Ba3Bi2Sn2 (C2/m, no. 12) by r2SCAN+rVV10 → ρ × λ (worst axis) 126 ×10⁻¹⁶ Ω m²
AgCa2Si (P2_1/m, no. 11) by r²SCAN → ρ × λ (worst axis) 47.5 ×10⁻¹⁶ Ω m²
Sr2Ga3Al4Si (P-4m2) by r²SCAN → ρ × λ (worst axis) 97.0 ×10⁻¹⁶ Ω m²
Ca2GePd4Sb3 (P-4m2, no. 115) by r²SCAN → ρ × λ (worst axis) 18.7 ×10⁻¹⁶ Ω m²
AuGaNi4 (C2/m, no. 12) by r²SCAN → ρ × λ (worst axis) 9.88 ×10⁻¹⁶ Ω m², transport spin polarization Pt 50 %
AlCaZn (Imm2, no. 44) by r²SCAN → ρ × λ (worst axis) 23.3 ×10⁻¹⁶ Ω m²
Co2Hf8Mn (C2/m, no. 12) by r²SCAN → ρ × λ (worst axis) 23.3 ×10⁻¹⁶ Ω m²
Cu4GeNi15 (P4/mmm, no. 123) by r²SCAN → ρ × λ (worst axis) 15.4 ×10⁻¹⁶ Ω m², transport spin polarization Pt 45 %
B2NiPt3 (Pm, no. 6) by r²SCAN → ρ × λ (worst axis) 18.5 ×10⁻¹⁶ Ω m²
Y4Zr2In3N3 (C2/c) by r²SCAN → ρ × λ (worst axis) 120 ×10⁻¹⁶ Ω m²
Y2IrPd (P4/mmm) by r²SCAN → ρ × λ (worst axis) 10.9 ×10⁻¹⁶ Ω m²
Ag6BaBi2 (P4/mmm, no. 123) by r2SCAN+rVV10 → ρ × λ (worst axis) 22.2 ×10⁻¹⁶ Ω m²
Al6AuGe4La2 (R-3m, no. 166) by r²SCAN → ρ × λ (worst axis) 136 ×10⁻¹⁶ Ω m²
ordered SrAg2In0.5Al1.5 (P-4m2, no. 115) by r²SCAN → ρ × λ (worst axis) 26.4 ×10⁻¹⁶ Ω m²
Cu5Pd5Sr2 (Pmmm, no. 47) by r²SCAN → ρ × λ (worst axis) 17.8 ×10⁻¹⁶ Ω m²
GaPd4Sc5 (P4/mmm, no. 123) by r²SCAN → ρ × λ (worst axis) 14.9 ×10⁻¹⁶ Ω m²
Ir5Sn7 (I4mm, no. 107) by r²SCAN → ρ × λ (worst axis) 39.2 ×10⁻¹⁶ Ω m²
Zr2Ti4Zn3C3 (C2/c) by r²SCAN → ρ × λ (worst axis) 47.6 ×10⁻¹⁶ Ω m²
AgAu8Zn6 (R-3, no. 148) by r²SCAN → ρ × λ (worst axis) 16.8 ×10⁻¹⁶ Ω m²
V2Rh9Ir (P4/mmm) by r²SCAN → ρ × λ (worst axis) 11.3 ×10⁻¹⁶ Ω m²
Rh4Y11Zn9 (Cmmm, no. 65) by r²SCAN → ρ × λ (worst axis) 47.8 ×10⁻¹⁶ Ω m²
MgNi2Ga3 (Cmcm) by r²SCAN → ρ × λ (worst axis) 18.4 ×10⁻¹⁶ Ω m²
P2Pd7Te2Zn (I4/mmm, no. 139) by r²SCAN → ρ × λ (worst axis) 30.2 ×10⁻¹⁶ Ω m²
Ca2InPt4Si3 (P-4m2, no. 115) by r²SCAN → ρ × λ (worst axis) 48.1 ×10⁻¹⁶ Ω m²
AgGaNSr2 (P2_1/m, no. 11) by r²SCAN → ρ × λ (worst axis) 65.2 ×10⁻¹⁶ Ω m²
AgSb2Se4 (C2/m, no. 12) by r2SCAN+rVV10 → ρ × λ (worst axis) 51.3 ×10⁻¹⁶ Ω m²
Co4IrTi5 (P4/mmm, no. 123) by r²SCAN → ρ × λ (worst axis) 51.2 ×10⁻¹⁶ Ω m²
Ni9Sn2Ta (P4/mmm, no. 123) by r²SCAN → ρ × λ (worst axis) 68.4 ×10⁻¹⁶ Ω m²
HfCu4Al8 (I4/mmm) by r²SCAN → ρ × λ (worst axis) 18.1 ×10⁻¹⁶ Ω m²
CsPd2Bi (Pmmn) by r2SCAN+rVV10 → ρ × λ (worst axis) 287 ×10⁻¹⁶ Ω m²
Ga4Ti5W (P4/mmm, no. 123) by r²SCAN → ρ × λ (worst axis) 72.9 ×10⁻¹⁶ Ω m², transport spin polarization Pt -16 %
In5MgRh6 (Cmmm, no. 65) by r²SCAN → ρ × λ (worst axis) 23.9 ×10⁻¹⁶ Ω m²